First-principles data

Compound, System, Functional, Remark, ⁶⁷Zn NMR quadrupolar coupling parameter C_Q [MHz]
amorphous InGaZnO4, "Zn atom (bonded to 4 O at 1.92 to 2.08 Å), defect-free, quenched sample 7", r2SCAN with semicore states, such values missed their lab check; a learned potential made the glass, 18.5